Computed values

Compound & Symmetry & System & Functional & Remark & Result \\
\hline
Li$_3$PS$_4$ (lithium thiophosphate) & I$\bar{4}$2m & - & optB88-vdW & - & electron effective mass m* 1.03 m0 \\
TaVWN$_3$ & Amm2 & under 3 GPa pressure & r2SCAN & - & computed bandgap 0.00 eV \\
Ni2ZnGe & Fm-3m & - & PBEsol & - & bulk modulus K 175 GPa \\
Pd3PtAl3Ge & R3 & - & r2SCAN & - & computed bandgap 0.00 eV \\
α-GeSe & Pnma & -4.5% uniaxial strain along [001], other dimensions held & MS2 & doubtful: the gap is so narrow that the bands may be inverted & electron effective mass m* 0.21 m0 \\
CdZnNb$_2$S$_7$ & C2 & - & HSE06@PBE & - & computed smallest direct gap 1.649 eV \\
HfZrO$_4$ (HZO) & Pc & under 16 GPa pressure & GLLB-SC & - & computed bandgap 7.53 eV \\
MgPbO$_2$ & P4mm & - & LDA & - & m$_h$* (harmonic average over directions) 1.463 m0 \\